Computed values

| Compound | Space group | System | Method | Remark | A_iso(¹⁷⁷Hf) [MHz] | Axial hyperfine constant b of hafnium-177 with A∥ = a + 2b [MHz] |
|---|---|---|---|---|---|---|
| o-HfO2 | Pca2_1 | Al_{Hf} center, charge 0, spin 1/2, about C1 symmetry, nucleus: Hf with 7 O at 2.04 to 2.27 Å, 3.69 Å from the atom with the most spin | r2SCAN on HSE06 geometries | a lower, rearranged state exists; the electron may be partly the host's own; the isotropic part lacks core polarization | -5.59 | 0.11 |